HgCdAsBr in Pmma / r²SCAN+rVV10 / m_e* 0.19 m₀